{"formula": "CdMg2OS2", "sg": "Cm", "xc": "DFT-LDA", "direction-averaged hole mass mh (harmonic mean) [m0]": 0.401, "ΔH_mix relative to CdMg2O3 (P3m1) and CdMg2S3 (P3m1) [meV atom⁻¹]": 55.48}
{"formula": "Au6Ca2LiMg3", "sg": "Cmmm", "xc": "MACE-MPA-0 (machine-learned potential)", "compression modulus [GPa]": 59}
{"formula": "OsAu5", "sg": "Cmmm", "xc": "DFT-LDA", "calculated band-gap energy [eV]": 0.00}
{"formula": "AgCuW10", "sg": "Immm", "xc": "GGA-PBEsol", "density of states within about 0.4 eV of the Fermi energy [states/eV per atom]": 0.859, "Voigt–Reuss–Hill shear modulus [GPa]": 70.03, "Hill-averaged Young's modulus [GPa]": 194.0, "largest normal-mode wavenumber at the simulation cell's Brillouin-zone center [cm⁻¹]": 207.6, "ΔH_mix relative to W5Ag (Cmmm) and W5Cu (Cmmm) [meV atom⁻¹]": -0.089, "Poisson's ratio (Voigt–Reuss–Hill average)": 0.385}
{"formula": "Al4Sn", "sg": "I4/m", "xc": "LDA (VWN)", "calculated band-gap energy [eV]": 0.00}
{"formula": "BaCu3Pd2", "sg": "P6/mmm", "xc": "GGA-PBEsol", "heat of formation [eV atom⁻¹]": -0.21}
{"formula": "Ag2HgS3SeSi", "sg": "Cm", "xc": "GGA-PBEsol", "heat of formation [eV atom⁻¹]": -0.32}
{"formula": "AsAuLa", "sg": "P3m1", "xc": "DFT-LDA", "V/N [Å^3/atom]": 22.6}